First-principles data

YSc₂N₃ in Immm, no. 71, P = 6 GPa by rev-vdW-DF2 -> calculated bandgap 0.00 eV
Cs₂NaBr₃ in P-3m1, no. 164 by HSE06@PBE -> calculated bandgap 5.21 eV
ScLuTa₂O₈ in P2, no. 3 by r2SCAN (remark: doubtful: it includes the strain energy of another functional's geometry) -> E_form -3.56 eV/atom
La2HfN2O2 in P-6m2 by r2SCAN+rVV10 (remark: doubtful: it includes the strain energy of another functional's geometry) -> E_form -2.54 eV/atom